{"formula": "the gas-phase ion-pair formation e⁻ + Fe(C2Me2)(CO)4 → Fe(CO)4⁻ + MeC≡CMe⁺ + e⁻", "case": "C2Me2: 2-butyne", "xc": "PBE0-D3(BJ)//ωB97X-D3(BJ)", "remark": "not checked against measurements; the double hybrid and the other functionals disagree", "Eth (thermochemical, 0 K) [eV]": 7.97}
{"formula": "gas-phase dissociative ionization e⁻ + AlMe3(PMe3) → AlMe3 + PMe3⁺ + 2 e⁻", "xc": "CCSD(T)//ωB97X-D3(BJ)", "remark": "not checked against measurements", "Eth (thermochemical, 0 K) [eV]": 8.76}
{"formula": "gas-phase dissociative electron attachment e⁻ + LaCl2(NHtBu) → LaCl(NHtBu) + Cl⁻", "xc": "PBE0-D3(BJ)//ωB97X-D3(BJ)", "remark": "not checked against measurements", "Eth (thermochemical, 0 K) [eV]": 1.75}
{"formula": "the gas-phase ion-pair formation e⁻ + MnCp(C2Me2)(CO) → Mn(C2Me2)(CO)⁺ + Cp⁻ + e⁻", "case": "C2Me2: 2-butyne", "xc": "r2SCAN-D4//ωB97X-D3(BJ)", "remark": "not checked against measurements; a ground state's spin is unsure", "Eth (thermochemical, 0 K) [eV]": 7.74}
{"formula": "the gas-phase dissociative electron attachment e⁻ + YCl2(NMe2) → YCl(NMe2) + Cl⁻", "xc": "CCSD(T)//ωB97X-D3(BJ)", "remark": "not checked against measurements", "Eth (thermochemical, 0 K) [eV]": 1.87}
{"formula": "gas-phase ion-pair formation e⁻ + Zr(OMe)4(NCMe) → Zr(OMe)3(NCMe)⁺ + OCH3⁻ + e⁻", "case": "NCMe: acetonitrile", "xc": "ωB97M-V//ωB97X-D3(BJ)", "remark": "not checked against measurements", "Eth (thermochemical, 0 K) [eV]": 7.28}
{"formula": "the gas-phase ion-pair formation e⁻ + BMe2(acac) → BMe2⁺ + acac⁻ + e⁻", "case": "acac: acetylacetonato", "xc": "ωB97M-V//ωB97X-D3(BJ)", "remark": "not checked against measurements", "Eth (thermochemical, 0 K) [eV]": 8.82}
{"formula": "gas-phase dissociative ionization e⁻ + NbCl5(NMe3) → NbCl4(NMe3) + Cl⁺ + 2 e⁻", "xc": "ωB97M-V//ωB97X-D3(BJ)", "remark": "not checked against measurements", "Eth (thermochemical, 0 K) [eV]": 15.55}